Calculated properties

## CeClMoO<sub>4</sub> (No. 7)
revPBE+D3 results
magnetic moment per atom: 0.14 μ_B/atom